| Crystal | Symmetry | Theory | Result |
|---|---|---|---|
| ordered BeTe0.5Se0.5 | I-42d, #122 | r²SCAN | largest electro-optic tensor element rij 0.37 pm/V; maximum n³r 5.82 pm/V; max. EO figure of merit n³r/εr (εr parallel to the field) 0.73 pm/V |
| Mn2FeAuN | P4/mmm | r²SCAN | Vzz(Au) -1.58 ×10²¹ V/m²; electric field gradient asymmetry η at the gold nucleus 0.00; absolute value of the nuclear quadrupole coupling constant of gold 20.8 MHz; maximum gold nuclear quadrupole resonance (NQR) frequency 10.4 MHz |